ordered Ge0.25Si0.75C (No. 156) by SevenNet-0 (machine-learned potential) -> ΔH_mix relative to Ge5Si3 (P3m1) and C5Si3 (P3m1) -142.6 meV per atom